With HSE06, we obtain for Ba$_3$SrGa$_4$Si$_4$ (P-6m2) a density of states within about 0.4 eV of the Fermi energy of 0.356 states/eV per atom, a Voigt–Reuss–Hill shear modulus of 42.81 GPa, a Hill-averaged Young's modulus of 101.6 GPa, a single-crystal elastic constant C11 of 129.9 GPa, a single-crystal elastic constant C12 of 32.39 GPa and a single-crystal elastic constant C13 of 22.27 GPa.